Relaxed structures from a DFT study of the gas-phase oxygen transfer RhH(CO)3 + N2O → RhH(O)(CO)3 + N2

They can include metastable forms and fragments. Learned potentials proposed many of the starting structures.

A free molecule (3 C, 1 H, 4 O and 1 Rh atoms, singlet), relaxed in ωB97X-D3(BJ):
9
pbc="F F F"
Rh 0.115 -0.133 0.106
C 0.153 0.782 1.859
O 0.21 1.2 2.905
C 0.403 -1.507 -1.287
O 0.598 -2.363 -1.995
C -0.474 1.349 -1.023
O -0.776 2.223 -1.683
H -1.433 -0.295 0.098
O 1.205 -1.255 1.02

A free molecule (3 C, 1 H, 4 O and 1 Rh atoms, triplet), relaxed in ωB97X-D3(BJ):
9
pbc="F F F"
Rh 0.048 -0.452 -0.283
C -0.243 1.158 -1.34
O -0.377 2.069 -2.004
C 1.33 0.317 1.075
O 2.157 0.699 1.748
C -1.7 -0.421 0.767
O -2.672 -0.423 1.343
H 1.278 -0.613 -1.255
O 0.179 -2.335 -0.051
